Simulation summary

With DFT (PBE), we obtain for the (111) surface of L12 PdCu3 (Pm-3m) (6.4 Å film) an electron work function of 4.95 eV. With rev-vdW-DF2, we obtain for Sn substituting for Bi (site 2 of 2) in GeBi2Sb2Te7 (P3m1) (1 in 6) a unit-cell parameter a of 4.328 Å, a unit-cell parameter c of 23.74 Å, an average distance from the dopant site to its 6 nearest neighbors of 3.150 Å and a change in average atomic volume of -0.717 %.